Calculations on CuSnO2 (space group C2/m) (-3% biaxial strain in the (010) plane) with HSE12 yield a magnetic moment of 0.00 μ_B/atom.

With DFT (LDA), we obtain for CoPd2 (space group Cmcm) (spin-parallel state) a magnetic moment of 0.86 μ_B/atom.

With LDA+SOC, we obtain for TiMnCo6 (space group P4/mmm) (remark: doubtful) a magnetic moment of 0.31 μ_B/atom.

With HSEsol, we obtain for Mn2Zr2CSi2 (space group I4/mmm) (remark: doubtful: the run may have ended in a false, metastable or unconverged electronic or spin state) a magnetic moment of 0.45 μ_B/atom.

With PBEsol+SOC, we obtain for CoPt4Zn (space group P4/mmm) a magnetic moment of 0.42 μ_B/atom.

Calculations on U2SbN2 (space group P-3m1) with DFT-HSE06 yield a magnetic moment of 0.64 μ_B/atom.

Calculations on Mn5HgS4Se2 (space group P3m1) (on the lattice of Cd5HgS4Se2) with DFT-HSE06 yield a magnetic moment of 2.08 μ_B/atom.

With DFT-PBEsol, we obtain for MoTlO4 (space group Cmmm) a magnetic moment of 0.14 μ_B/atom.